| Crystal | Symmetry | Functional | Single-crystal elastic constant C44 [GPa] | Voigt-Reuss-Hill Poisson ratio ν_VRH | Empirical-model Hv [GPa] | Isotropic aggregate VP [km s⁻¹] | Aggregate shear-wave velocity VS [km s⁻¹] | θD from the mean sound velocity [K] |
|---|---|---|---|---|---|---|---|---|
| rhombohedral In2Al5P3Sb4 | R3m | DFT-PBEsol | 25.42 | 0.289 | 4.350 | 4.805 | 2.618 | 291.1 |